Formula, Symmetry, Theory, Remark, ΔE_f [eV per atom]
Co₂Ga₃, #164, MS2, doubtful: it includes the strain energy of another functional's geometry, -0.25
La6P3As2Bi, C2/m, PBEsol, -, -1.44
Pb3CdS4, I4/mmm, r²SCAN, -, -0.65
Ga5AlN3As3, P3m1, PBEsol, -, -0.20